| crystal | system | theory | remark | ⁷¹Ga quadrupole coupling constant (C_Q) [MHz] | EFG tensor asymmetry |
|---|---|---|---|---|---|
| low-density amorphous structure of InGaZnO4 at 5.53 grams per cubic centimetre | Ga atom (neighbours O at 1.81, 1.81 and 1.87 Å; H at 1.66 Å; nearest metal Zn at 3.03 Å; 1.66 Å from the defect) at an O vacancy holding one H (charge +1; as H on metal; the missing O was bonded to 2 In and 1 Ga; nearest metals Ga at 2.0 Å, In at 2.1 Å, In at 2.7 Å, Ga at 3.0 Å and Zn at 3.3 Å) | LAK on r²SCAN geometries | such values missed their lab check; a learned potential made the glass | 16.4 | 0.64 |